Computed values

1. a-In–Ga–Zn–O with cation ratio In:Ga:Zn = 5:1:3, O atom (bonded to 2 In and 1 Ga; 3.51 Å from the defect) at interstitial H (charge +1; as a hydroxyl; nearest metals In at 2.5 Å, Ga at 2.5 Å, Zn at 2.9 Å, In at 2.9 Å and In at 3.1 Å): DFT (r2SCAN) (remark: such values missed their lab check; a learned potential made the glass; includes a lasting rearrangement of the glass) oxygen-17 quadrupolar coupling C_Q 4.96 MHz, EFG asymmetry parameter η 0.68
2. additional lanthanum atom in the amorphous Ta50C25N25 matrix, largest interstitial voids as initial sites, relaxed, arithmetic mean over sites: RPBE on r2SCAN geometries (remark: not checked against measurements; a learned potential made the glass; an estimate, as the glass settled further at some sites) E_sol vs. bulk La 0.73 eV
3. quartz (SiO2) (No. 154), Zr-Hf pair (Zr_Si–Hf_Si), charge +1, spin 1/2, about C1 symmetry, nucleus: Si with 4 O at 1.59 to 1.63 Å, 3.53 Å from the atom with the most spin: hybrid DFT (HSE06) (remark: the isotropic part lacks core polarization) A_iso(²⁹Si) 2.80 MHz, anisotropic HF interaction constant b for ²⁹Si (defined by A∥ = a + 2b) -0.38 MHz
4. α-PbO2-type TiO2 with 2 Ga for Ti and 1 Mo for Ti in 16 formula units, lowest arrangement found, stress-free, space group P1: r2SCAN+rVV10 (remark: not checked against measurements; the α-PbO2-type cell's phonons weren't tested) average Mo–ligand bond length 1.882 Å, effective coordination number (ECoN) of Mo 5.4, average Ti–ligand bond length 1.937 Å, effective coordination number (ECoN) of Ti 5.5, average Ga–ligand bond length 1.971 Å, effective coordination number (ECoN) of Ga 5.8
5. polar orthorhombic HfO2 (space group 29) with cation-site Sc at 6.25% and compensating O vacancies on 1.56% of the O sublattice, ε_xx = ε_yy = +2% referred to the polar phase's (111) plane, this phase's own lowest-energy orientation, one SQS realization, Hf30Sc2O63: r2SCAN+rVV10 Sc effective coordination number 6.0, mean bond distance of Sc to its bonded neighbours 2.142 Å, Hf effective coordination number 6.6, mean bond distance of Hf to its bonded neighbours 2.137 Å, O effective coordination number 3.4, mean bond distance of O to its bonded neighbours 2.138 Å
6. a-In–Ga–Zn–O with cation ratio In:Ga:Zn = 3:2:1, O atom (bonded to 1 In and 2 Zn at 1.89 to 2.06 Å), no defects, quench #3: LAK on r2SCAN geometries (remark: such values missed their lab check; a learned potential made the glass) oxygen-17 quadrupolar coupling C_Q 5.95 MHz
7. OsAl (No. 221), vacancy-mediated migration of Au, Al-site species + V_Al pair, chemical-potential range cut off by elemental precipitation or spontaneous vacancies, stability against other compounds not imposed: PBEsol on r2SCAN geometries (remark: the same calculation in r2SCAN missed its lab check; a lower, disordered structure isn't counted; an upper bound; diffusion in real samples may be far faster) diffusion activation energy at the equilibrium vacancy concentration under Os-rich conditions 6.04 eV, diffusion activation energy at the equilibrium vacancy concentration under Al-rich conditions 6.75 eV
8. reaction WF4(OH)(g) + e⁻ → WF4(g) + OH⁺(g) + 2e⁻: CCSD(T)//ωB97X-D3(BJ) (remark: not checked against measurements) thermochemical reaction threshold ΔE(0 K) 16.83 eV
9. reaction Rh(acac)(cod)* → Rh(CH3C(O)CHC(CH2)O)(cod)* + H* on Rh(211) precovered with 4.5 Si per nm², 1.78 nm² cell, acac: acetylacetonate, cod: 1,5-cyclooctadiene: optB88-vdW//rev-vdW-DF2 (remark: the same calculation in rev-vdW-DF2 missed its lab check on clean surfaces' barriers) E_a from the adsorbed reactant 0.74 eV, transition-state energy relative to the gas-phase reactant -2.46 eV
10. 4H-SiC(0001) surface whose top silicon atoms each carry one chemisorbed OH, surface O atom (bonded to H and Si, and to Al of the adsorbate; donating an H bond to O; 0.1 Å above the adsorbate-free surface's top heavy atom) beside intact adsorbed AlMe2(OiPr), 1.02 nm⁻² coverage: r2SCAN on r2SCAN+rVV10 geometries (remark: an idealized termination) Bader charge on O in the ground state -1.56 e, final-state Bader charge of O, including the core-hole charge -0.95 e
11. overall reaction W(CH3)6(g) + 3 CH3CH(CH3)OH(g) → W(s) + 3 CH3C(CH3)O(g) + 6 CH4(g): ωB97M-V with measured sublimation enthalpies (remark: this method missed its lab check) reaction enthalpy at 298 K -5.77 eV
12. oxygen vacancy (V_O) in amorphous indium tin zinc oxide with In:Sn:Zn = 1:1:1, averaged over sites: DD-PBE0 + transition-state theory with r2SCAN prefactors (remark: a learned potential made the glass; not checked against measurements) order of magnitude (log10) of the per-second rate of the vacancy's lowest-barrier move at 100 °C, charge state +2 4.9, order of magnitude (log10) of the per-second rate of the vacancy's lowest-barrier move at 250 °C, charge state +2 7.2, order of magnitude (log10) of the per-second rate of the vacancy's lowest-barrier move at 400 °C, charge state +2 8.5
13. gaseous HfCpCl2, name: dichloro(cyclopentadienyl)hafnium: binary-encounter-Bethe (BEB) theory on G0W0 levels//ωB97X-D3(BJ) (remark: not checked against measurements) total electron impact ionisation cross-section at 50 eV 22.4 Å², total electron impact ionisation cross-section at 70 eV 23.3 Å², total electron impact ionisation cross-section at 100 eV 22.3 Å², total electron impact ionisation cross-section at 200 eV 17.3 Å², total electron impact ionisation cross-section at 500 eV 9.97 Å², total electron impact ionisation cross-section at 1000 eV 6.00 Å²
14. wurtzite GaN (P63mc), Cd on Ga's site next to Fe on Ga's site, charge 0, spin 2, about C1 symmetry: hybrid DFT (HSE06) total spin population on the Cd atoms -0.01 electrons, total spin population on the Fe atoms 3.81 electrons, total spin population on the Ga atoms 0.12 electrons, total spin population on the N atoms 0.08 electrons
15. bare Ta(110) slab, surface Ta atom (bonded to H and 10 Ta; level with the adsorbate-free surface's top heavy atom; one of 2 alike) beside reacted GaEt3 (split into C2H5Ga (on Ta), C2H5 (on Ta), C2H4 (on Ta) and H (on Ta)), 0.81 nm⁻² coverage: r2SCAN on r2SCAN+rVV10 geometries (remark: other products may be lower) Bader charge on Ta in the ground state 0.07 e, final-state Bader charge of Ta, including the core-hole charge -0.63 e, CLS_max − CLS_min for Ta 4f7/2 over like atoms (initial state) 0.15 eV
16. gas-phase silylation TS for InF3 + Si2Cl6 → In(SiCl3)F2 + SiCl3F, on the singlet potential energy surface: ωB97X-D3(BJ) distance between the In and F atoms of the bond being broken 2.23 Å, MBO(In–F) for the breaking bond 0.23, d(Si–Si) of the breaking bond 2.72 Å, MBO(Si–Si) for the bond being broken 0.56, interatomic distance R(In-Si) of the incipient bond 3.71 Å, In–Si Mayer bond order (forming bond) 0.00
17. NiSi (Pnma), Pt-C pair (Pt on Ni's site and C off-centre on a vacant Ni site), MnP type structure, 96-site supercell, 3.37 Å apart, on lattice sites 2.69 Å apart, sharing 1 host neighbour, C beside 4 Si and 1 Ni: RPBE on rescaled r2SCAN geometries (remark: not checked against measurements; may include binding to the vacancy beside C; the interaction reaches far, so further shells and periodic images may matter) binding energy E_b (positive values indicate an attractive interaction) -0.060 eV
18. amorphous In-Zn oxide (In:Zn = 1:5), In atom (bonded to 5 O; 3.69 Å from the defect) at an O vacancy holding one H (charge -1; as H on metal; the missing O was bonded to 2 In and 2 Zn; nearest metals Zn at 1.8 Å, In at 2.3 Å, In at 2.4 Å, Zn at 2.7 Å and Zn at 3.6 Å): HSE06 on r2SCAN geometries (remark: such values missed their lab check, which had only other elements; a learned potential made the glass; it may ionize in a larger cell; metals trap two of the electrons, and in HSE06 such forms are almost never as stable as charge +1) C_Q (e²qQ/h) of ¹¹⁵In 359 MHz
19. C dangling bond (backed by three Si) with added OH near the interface of Al2O3 on 4H-SiC(0001), 1.0 Å into the 4H-SiC from its (000-1) carbon-face interface with Al2O3 (interface 2): DFT (r2SCAN) (remark: one site in one model; a metastable level in HSE06; a lower structure may be missing; includes a wider rearrangement of the stack; involves a charge that breaks a bond of the interface's own; the carrier is trapped on other atoms nearby; its depth differs with its charge; the same calculation in HSE06 missed its lab check) 0/-2 trap level above the valence band edge of 4H-SiC 0.52 eV
20. hexagonal La2O3(0001) with 5.8 HCl nm⁻² adsorbed on the initially clean surface, cell area 1.20 nm²: r2SCAN+rVV10 (remark: a rebuilt layer, which a real surface needn't reach) surface-modification-induced change in vacuum level relative to the electrostatic potential at the slab center 1.19 eV
21. baddeleyite-type HfO2, Pb-on-Hf substitution, charge -1, spin 1/2, about C1 symmetry, nucleus: O with 3 Hf at 2.08 to 2.21 Å and 1 Pb at 2.40 Å, 2.4 Å from the atom with the most spin: r2SCAN on HSE06 geometries (remark: this charge is never the stable one; in a test radical the isotropic part was over 25% off the all-electron value) isotropic hyperfine interaction with the oxygen-17 nucleus -42.6 MHz, A_dip(¹⁷O) (A∥ = A_iso + 2A_dip) -8.52 MHz
22. the reaction SiH3CH3* → SiH2CH3* + H* on Si-terminated IrSi(011) (axes b < a < c) precovered with 4.4 PF3 per nm², 1.57 nm² cell: optB88-vdW//rev-vdW-DF2 (remark: the same calculation in rev-vdW-DF2 missed its lab check on clean surfaces' barriers; any barrier to entering the layer is left out) transition-state energy relative to the gas-phase reactant -0.10 eV
23. Ti2CN (No. 141), F bound to the C vacancy, F with 6 Ti neighbours, one N atom relocated onto the C sublattice, energy includes vacancy creation, F sourced from HF with H2 evolved, removed C to its pure element: DFT (r2SCAN) (remark: not checked against measurements) E_sol (no ZPE) 0.06 eV, solution energy E_sol including zero-point energy 0.00 eV
24. gas-phase proton-transfer reaction Ta(CH3O)2(OH)3 + H2O → Ta(CH3O)(OH)4 + CH3OH: PBE0-D3(BJ)//ωB97X-D3(BJ) (remark: the same calculation in ωB97M-V missed its lab check on transition metals' reaction enthalpies) enthalpy of reaction at 298 K 15.1 kJ/mol